DFT results

Compound	Symmetry	Case	Method	Result
MgZnO2	P3m1	Ag substituting for Zn, 1 in 9	LDA	net magnetic moment of the simulation cell (spin only) 1 μB; max. atomic spin moment ms 0.264 μB
HfGeN2O	Cc	-	PBE	lowest ω_opt(Γ) (< 0 if imaginary) 99.72 cm-1; orientationally averaged electronic relative permittivity εr,∞ 4.123; directionally averaged long-wavelength refractive index 2.030